r2SCAN+rVV10 run on Fe(110) on Ga2O3(100) (β-gallia structure) (remark: this method failed a lab check: a work of adhesion's change between two substrates) finished: interface separation energy = 1.19 J/m^2, adhesion work (no more than twice the surface energy of the metal) = 1.19 J/m^2, Young–Dupré contact angle = 125 °